DFT results

Crystal  Symmetry  Case  Theory  Result  measured
TiTa2B6  P6/mmm  -  DFT-r2SCAN  cohesive energy Ec 7.26 eV/atom; Fermi-level density of states 0.237 per eV per atom  -
In2Mg10O13  P-1, #2  spin-restricted  DFT-r2SCAN  cohesive energy Ec 5.04 eV/atom  -
Al2MgN4Sn  P-421c, #114  -  DFT-r2SCAN  cohesive energy Ec 4.89 eV/atom  -
AlAs2KS5  P1, #1  -  DFT-r2SCAN  cohesive energy Ec 3.52 eV/atom  -
hcp lanthanum  P63/mmc, #194  -  r2SCAN+rVV10  cohesive energy Ec 4.21 eV/atom  La (hexagonal, P63/mmc): cohesive energy = 4.47 eV per atom